Tetrakis(dimethylamido)hafnium adsorbed on a full inhibitor layer of acetylacetone (enol) (bound by Hacac + OH* → C5H7O2* + H2O; 2.8 per nm²), less one molecule per cell, on wurtzite-type CoO(0001) surface with a bridging OH coverage of 5.7 nm⁻² (model of the native oxide of Co) (1.40 nm² periodic slab model) was studied in r²SCAN+rVV10 (remark: not checked against measurements; it binds more strongly between the inhibitors), where its E_ads of the molecule (negative = bound) equals -0.81 eV.

Within transition-state theory on rev-vdW-DF2//r²SCAN+rVV10, (dimethylamino)dimethyl(3,3,3-trifluoropropyl)silane adsorbed on amorphous HfO2 surface with an OH density of 6.7 nm⁻² (10 Pa gas pressure, 1.19 nm² cell) (remark: not checked against measurements; one patch of a glass that a learned potential made) is found to have a log10 of the equilibrium fractional coverage by the intact molecule at 250 °C, ignoring reactions of -7.2.

The reaction MoO2Cl2 → MoO2Cl2* (between the inhibitors) at a full inhibitor layer of hexanethiol (bound by HexSH → C6H13S* + ½ H2; 5.9 per nm²) on clean Mo(110) surface (10 Pa gas pressure, 1.54 nm² cell) was studied in transition-state theory on r²SCAN+rVV10 (remark: not checked against measurements; from a constrained structure, not a true saddle; other bonds change too; the inhibitors move aside, over an unknown barrier; the top may be a constrained point on the way into the layer; with estimated vibrations), where its log₁₀ of the net reaction rate per surface site (s⁻¹) at 250 °C, side reactions ignored equals -12.9, its log₁₀ of the net reaction rate per surface site (s⁻¹) at 400 °C, side reactions ignored equals -10.1 and its log₁₀ of the net reaction rate per surface site (s⁻¹) at 550 °C, side reactions ignored equals -8.3.

The reaction O-H* + Si(NCO)4 → O-Si(NCO)3* + HNCO at a full inhibitor layer of (dimethylamino)trimethylsilane (bound by SiMe3(NMe2) + H* → SiC3H9* + C2H7N; 2.8 per nm²), less one molecule per cell, on amorphous SiO2 surface with an OH density of 4.1 nm⁻² (10 Pa gas pressure, 1.45 nm² cell) was studied in transition-state theory on HSE06-D3(BJ)//r²SCAN+rVV10 (remark: not checked against measurements; one patch of a glass that a learned potential made; the slab has a lower form; with estimated vibrations), where its kB T² d ln k/dT for the reaction from the adsorbed state at 250 °C equals 1.55 eV, its base-10 logarithm of the unimolecular rate constant from the adsorbed state in s⁻¹ at 250 °C equals -3.8, its common logarithm of the rate coefficient for the reverse process (per second) at 250 °C equals -1.8 and its log10 of the reaction probability at 250 °C equals -13.8.

Within r²SCAN+rVV10, the reaction Ru(EtCp)(dmpd) → C14H19Ru* + H* (by C-H scission; Ru(EtCp)(dmpd) = (2,4-dimethylpentadienyl)(ethylcyclopentadienyl)ruthenium) at a full inhibitor layer of ethanol (bound by EtOH → C2H5O* + ½ H2; 5.7 per nm²) on clean Ru(0001) surface (1.57 nm² periodic slab model) (remark: an unconfirmed saddle; the inhibitors move aside, over an unknown barrier) is found to have a dTS(C–H), reacting atoms of 1.69 angstrom, a dTS(H–Ru), reacting atoms of 1.69 angstrom and a dTS(C–Ru), reacting atoms of 2.37 angstrom.

The reaction O-H* + RuO4 → O-RuO3(OH)* on hydroxylated rutile SnO2(110), with 4.7 terminal OH and 4.7 bridging OH per nm² (1.29 nm² periodic slab model) was studied in r²SCAN+rVV10 (remark: includes a surface proton's move; sensitive to the slab's thickness; the product is barely a minimum), where its H–O bond length of the newly formed bond in the product equals 0.99 angstrom and its Ru–O bond length of the newly formed bond in the product equals 2.15 angstrom.

The reaction Mo(CO)6 → Mo(CO)5* + CO* at a full inhibitor layer of hexanethiol (bound by HexSH → C6H13S* + ½ H2; 5.6 per nm²) on bare TiN(100) slab (10 Pa gas pressure, 1.78 nm² cell) was studied in transition-state theory on optB88-vdW//r²SCAN+rVV10 (remark: not checked against measurements; from a constrained structure, not a true saddle; its electronic state is in doubt; the final products' energy is unknown; with estimated vibrations), where its log₁₀ of the net reaction rate per surface site (s⁻¹) at 150 °C, side reactions ignored equals -100.1, its log₁₀ of the net reaction rate per surface site (s⁻¹) at 250 °C, side reactions ignored equals -81.3 and its log₁₀ of the net reaction rate per surface site (s⁻¹) at 350 °C, side reactions ignored equals -68.6.

MoCl5 adsorbed on a full inhibitor layer of aniline (bound by aniline → C6H6N* + ½ H2; 3.5 per nm²), less one molecule per cell, on W(110), with half a layer of O in threefold hollows (2×1) (1.70 nm² cell) was studied in r²SCAN+rVV10 (remark: not checked against measurements), where its E_ads of the molecule (negative = bound) equals -2.49 eV.

Within transition-state theory on r²SCAN+rVV10, the reaction HfCl4 → HfCl3* + Cl* at a full inhibitor layer of ethanol (bound by EtOH → C2H5O* + ½ H2; 5.4 per nm²), less one molecule per cell, on clean Co(0001) surface (10 Pa gas pressure, 1.47 nm² cell) (remark: not checked against measurements; from a constrained structure, not a true saddle; the inhibitors move aside, over an unknown barrier; the reference layer relaxed to a lower form; the top may be a constrained point on the way into the layer; with estimated vibrations) is found to have a log10 of the pre-exponential factor for the reaction from the adsorbed state in s⁻¹ at 250 °C of 12.4 and a base-10 logarithm of the unimolecular rate constant from the adsorbed state in s⁻¹ at 250 °C of 8.7.

Within transition-state theory on optB88-vdW//r²SCAN+rVV10, (cyclopentadienyl)trimethoxohafnium adsorbed on a full inhibitor layer of acetylacetone (enol) (bound by Hacac → C5H7O2* + ½ H2; 2.7 per nm²), less one molecule per cell, on clean Cu(111) surface (10 Pa gas pressure, 1.48 nm² cell) (remark: not checked against measurements; the inhibitors move aside, over an unknown barrier; with estimated vibrations) is found to have a log10 of the equilibrium fractional coverage by the intact molecule at 250 °C, ignoring reactions of -9.3.

The reaction Ru(EtCp)* + H2 → RuH(EtCp)* + H* (with that H on an atom that held the fragment) on amorphous Si3N4 with 4.3 NH2 and 4.3 NH per nm², carrying the product of N-H* + Ru(EtCp)(NC4H4) → N-Ru(EtCp)* + pyrrole (1.16 nm² cell, gas at 10 Pa) was studied in transition-state theory on HSE06-D3(BJ)//r²SCAN+rVV10 (remark: not checked against measurements; a higher saddle may lie on the way; a lower path may exist; its edge-sharing tetrahedra may be unusually reactive; one patch of a glass that a learned potential made; the precursor's own reaction is doubtful; the product can fall back, so it assumes a further step that takes 1 s; the slab has a lower form), where its log₁₀ of the net reaction rate per surface site (s⁻¹) at 150 °C, side reactions ignored equals -8.6, its log₁₀ of the net reaction rate per surface site (s⁻¹) at 250 °C, side reactions ignored equals -9.0, its log₁₀ of the net reaction rate per surface site (s⁻¹) at 350 °C, side reactions ignored equals -9.3 and its log₁₀ of the net reaction rate per surface site (s⁻¹) at 450 °C, side reactions ignored equals -9.6.

The reaction Ru(chd)(CO)2* + H2 → Ru(chd)(CO)(H2)* + CO on amorphous Ta2O5 with 4.7 OH/nm² after Ru(chd)(CO)3 → Ru(chd)(CO)2* + CO (1.27 nm² periodic slab model) was studied in r²SCAN+rVV10 (remark: one patch of a glass that a learned potential made; the precursor's own reaction is doubtful; the slab has a lower form), where its Ru–H bond length of the newly formed bond in the product equals 1.70 angstrom.

The reaction N-H* + HfCl4 → N-HfCl3* + HCl at a full inhibitor layer of butanethiol (bound by BuSH + NH2* → C4H9S* + NH3; 3.4 per nm²), less one molecule per cell, on silicon (100)-(2×1) surface in which every dimer carries one NH2 group and one hydrogen atom (NH2 always on the same side of the row) (10 Pa gas pressure, 1.18 nm² cell) was studied in transition-state theory on r²SCAN+rVV10 (remark: not checked against measurements; with estimated vibrations), where its Arrhenius activation energy of the gaseous product's desorption step, 250 °C equals 0.23 eV, its log10 of the pre-exponential factor for product desorption in s⁻¹ at 250 °C equals 14.6 and its log10 of the desorption rate constant of the gaseous product in s⁻¹ at 250 °C equals 12.3.

Within r²SCAN+rVV10, H2 adsorbed on a full inhibitor layer of butanethiol (bound by BuSH → C4H9S* + H*; 5.1 per nm²) on bare (001) face of TiSi2 in the C54 structure (Strukturbericht notation) (1.57 nm² periodic slab model) (remark: the slab has a lower form) is found to have a shortest H_mol···H_surf contact of 2.70 angstrom and a net Bader charge on the adsorbed molecule of 0.00 e.

The initial uptake of methoxo(methyl)bis(methylcyclopentadienyl)hafnium with no inhibitor on clean NiAl(110) vs. a-SiO2 with 4.1 OH/nm² (10 Pa precursor partial pressure) was studied in transition-state theory on r²SCAN+rVV10 (no better than guessing on published processes) (remark: this method missed its lab check on sticking probabilities; first steps on ideal surfaces, not a film's selectivity; one patch of a glass that a learned potential made; the reference surface relaxed to a lower form; the slab has a lower form; this approach missed its lab check on selectivity; uptake on NiAl(110) may be too high), where its orders of magnitude in uptake-rate ratio, NiAl(110) over SiO2, at 150 °C equals -3.9, its orders of magnitude in uptake-rate ratio, NiAl(110) over SiO2, at 250 °C equals -3.8 and its orders of magnitude in uptake-rate ratio, NiAl(110) over SiO2, at 350 °C equals -3.2.

MoO2Cl2 adsorbed on a full inhibitor layer of (dimethylamino)dimethyl(octyl)silane (bound by SiMe2(nOct)(NMe2) + H* → SiC10H23* + C2H7N; 2.7 per nm²), less one molecule per cell, on amorphous Al2O3 surface with an OH density of 7.2 nm⁻² (10 Pa gas pressure, 1.11 nm² cell) was studied in transition-state theory on rev-vdW-DF2//r²SCAN+rVV10 (remark: not checked against measurements; it binds more strongly between the inhibitors; one patch of a glass that a learned potential made; rates may be too high at low temperature; the slab has a lower form; with estimated vibrations), where its log10 of the equilibrium fractional coverage by the intact molecule at 400 °C, ignoring reactions equals -10.0.